Computed values

We ran r²SCAN+rVV10 on PdZrF8 in P21/c and found that its ΔH_f is -2.66 eV per atom.